With DFT-r2SCAN, we obtain for AuF6Hf (I4/mmm) an effective density of states at the valence band edge at 300 K of 2.3e+20 cm⁻³, an energy separation to the next valence band of the same spin of 1.21 eV and an absolute VBM↑–VBM↓ separation of 0.45 eV.